When As3GeP2Sc6 in #12 is calculated with r2SCAN meta-GGA, the occupied As 4s band centre relative to EF is -10.45 eV, the per-atom electron population of the occupied As(4p) states is 4.0, the occupied As 4p band centre relative to EF is -2.33 eV, the per-atom electron population of the occupied P(3p) states is 4.1 and the occupied P 3p band centre relative to EF is -2.49 eV.

We ran r2SCAN meta-GGA on As2Co2Y in #129 and found that its occupied As 4p band centre relative to EF is -4.54 eV.

When Lu2Cr2C3 in C2/m is calculated with r2SCAN meta-GGA, the occupied C 2p band centre relative to EF is -3.77 eV.

When As2LiPu in #6 is calculated with r2SCAN meta-GGA, the occupied As 4p band centre relative to EF is -2.47 eV.

When C2CrLaMn in #119 is calculated with r2SCAN meta-GGA, the occupied Mn 3d band centre relative to EF is -2.84 eV, the per-atom electron population of the occupied C(2p) states is 3.3 and the occupied C 2p band centre relative to EF is -3.58 eV.

We ran r2SCAN+rVV10 on Ag2SbSe3 in #36 and found that its occupied Se 4p band centre relative to EF is -2.83 eV.

When TlMo3Se3 in P63/m is calculated with r2SCAN+rVV10, the occupied Se 4p band centre relative to EF is -4.01 eV.

When CFe2P2Y2 in #12 is calculated with r2SCAN meta-GGA, the occupied P 3p band centre relative to EF is -4.42 eV.

We ran r2SCAN+U+rVV10 on CsAg2MoCl8 in P-1 and found that its occupied Cl 3p band centre relative to EF is -2.64 eV.

When tin ditelluride in #11 is calculated with r2SCAN+rVV10, the occupied Te 5p band centre relative to EF is -2.73 eV.

We ran r2SCAN meta-GGA on Y6AsP3S2 in C2/m and found that its occupied P 3p band centre relative to EF is -3.23 eV, its per-atom electron population of the occupied S(3p) states is 4.7 and its occupied S 3p band centre relative to EF is -5.00 eV.

We ran r2SCAN meta-GGA on Ba5BiGa5 in #187 and found that its occupied Bi 6s band centre relative to EF is -10.68 eV, its per-atom electron population of the occupied Bi(6p) states is 4.8 and its occupied Bi 6p band centre relative to EF is -2.25 eV.

We ran r2SCAN+rVV10 on Bi6Ca5In2 in #55 and found that its occupied Bi 6p band centre relative to EF is -2.04 eV.

When Cs2MgS6U2 in #12 is calculated with r2SCAN+rVV10, the occupied S 3p band centre relative to EF is -3.18 eV.

We ran r2SCAN+rVV10 on PS2Sn6Te3 in #12 and found that its occupied Te 5s band centre relative to EF is -11.45 eV, its per-atom electron population of the occupied Te(5p) states is 4.3, its occupied Te 5p band centre relative to EF is -2.99 eV, its per-atom electron population of the occupied S(3p) states is 4.6 and its occupied S 3p band centre relative to EF is -3.53 eV.

When As2La6Se3Te in #12 is calculated with r2SCAN+rVV10, the occupied Se 4p band centre relative to EF is -4.35 eV.

We ran r2SCAN+rVV10 on As2La3Te in #164 and found that its occupied As 4p band centre relative to EF is -2.49 eV, its per-atom electron population of the occupied Te(5s) states is 1.6, its occupied Te 5s band centre relative to EF is -11.94 eV, its per-atom electron population of the occupied Te(5p) states is 4.5 and its occupied Te 5p band centre relative to EF is -3.65 eV.

We ran r2SCAN meta-GGA on CLa5S4 in #87 and found that its occupied S 3p band centre relative to EF is -4.47 eV.

When Ag5S6Te in #12 is calculated with r2SCAN meta-GGA, the occupied S 3p band centre relative to EF is -3.31 eV.

We ran r2SCAN meta-GGA on CaAg2PuS4 in I-4m2 and found that its occupied S 3p band centre relative to EF is -2.98 eV.

When AsHf3P2 in #194 is calculated with r2SCAN meta-GGA, the occupied P 3p band centre relative to EF is -4.70 eV.

When BaBi2Hf in #166 is calculated with r2SCAN+rVV10, the occupied Bi 6p band centre relative to EF is -2.29 eV.

When SbTe2 in #64 is calculated with r2SCAN+rVV10, the occupied Te 5p band centre relative to EF is -2.62 eV.

When La3Se2S in I4/mmm is calculated with r2SCAN+rVV10, the occupied S 3p band centre relative to EF is -4.65 eV.

When neptunium antimonide in #123 is calculated with r2SCAN+rVV10, the occupied Sb 5p band centre relative to EF is -2.89 eV.

We ran r2SCAN meta-GGA on Ce2NiS4 in #11 and found that its occupied S 3p band centre relative to EF is -3.56 eV.

We ran r2SCAN+rVV10 on HfVTe4 in P2/m and found that its occupied Te 5p band centre relative to EF is -2.51 eV.

When Bi2La4SeTe in #10 is calculated with r2SCAN+rVV10, the occupied Se 4p band centre relative to EF is -4.27 eV.

We ran r2SCAN+rVV10 on AsBi2Te3Y6 in #12 and found that its occupied Te 5p band centre relative to EF is -4.30 eV.

When CrSb5U3 in #193 is calculated with r2SCAN meta-GGA, the occupied Sb 5s band centre relative to EF is -9.48 eV, the per-atom electron population of the occupied Sb(5p) states is 3.4 and the occupied Sb 5p band centre relative to EF is -2.81 eV.

When Cl7IPu3 in #156 is calculated with r2SCAN+rVV10, the occupied Cl 3p band centre relative to EF is -4.84 eV.

When HfP4Sc2Ti in #10 is calculated with r2SCAN meta-GGA, the occupied P 3p band centre relative to EF is -3.69 eV.